crystal & space group & theory & remark & ω$_{max}$(Γ) [cm-1] \\
\hline
NbCu7 & Fm-3m & HISS & doubtful; without LO-TO splitting & 257 \\
Cu₂ZnTiS₂Se₂ & No. 1 & PET-OMat-S (machine-learned potential) & without LO-TO splitting & 386 \\
monoclinic Mg$_2$PbZnSe$_4$ & Pm, no. 6 & PET-OMAD-S (machine-learned potential) & without LO-TO splitting & 274 \\
rhombohedral Sr$_4$N$_2$FCl & R$\bar{3}$m, no. 166 & PET-MAD-S 1.6 (machine-learned potential) & without LO-TO splitting & 466 \\